Simulation summary

According to GGA-PBEsol, Al6P5As [P3m1] (in the Ga6P5As lattice) has a mean distance to the nearest neighbour of 2.361 Å and a mean distance from the Al site to its 4 nearest neighbours of 2.371 Å. According to LDA, Al4Sb3N [P-43m] (on the lattice of Ga4Sb3N) has a density of states within about 0.2 eV of the Fermi level of 0.376 states/eV per atom. According to PBE+U, a free-standing 2D crystal of iron chromium oxide (FeCrO4) (uniaxial strain ε_yy = -1.5%, y in-plane and ⊥ shortest lattice vector) has a density of states within about 0.2 eV of the Fermi level of 0.111 states/eV per atom, a spin polarisation near the Fermi level of 100 % and a largest spin moment on one atom of 3.428 μB. According to rev-vdW-DF2, Cs6OI4 [R-3c] has an electron effective mass of 0.34 electron masses.